Calculated properties

With PBE, we obtain for ordered Cs1.5Rb1.5OBr (Fmmm, no. 69) (+3% biaxial strain in the (001) plane, other dimensions held) an E(ε) − E(0) of 7.217 meV atom⁻¹ and a mean in-plane stress (negative in compression) of 0.985 GPa.

Calculations on TaWMo2Se8 (Pmm2, no. 25) (+1.2% biaxial strain in the (010) plane) with GFN1-xTB (tight binding) yield an average volume per atom of 19.5 Å^3/atom.

With GFN1-xTB (tight binding), we obtain for ordered Si0.5Ge0.5 (I-4m2, no. 119) a Debye temperature from elastic constants of 385.0 K.

With PBE, we obtain for SrFeNC2 (P4/mmm) a calculated density of 4.762 g/cc, an average nearest-neighbor distance of 2.087 angstrom, a length of lattice vector a of 3.655 angstrom and a mean C-site bond distance (CN = 2) of 1.827 angstrom.